{"compound": "Al₂Ti₄Po", "space_group": "P4/nmm", "method": "DFT-r2SCAN", "largest atomic moment [μB]": 1.45, "magnetisation [T]": 0.00, "size of the spin polarisation at Fermi level [%]": 0.00, "lead of parallel spins over the best other order [meV per magnetic atom]": -148}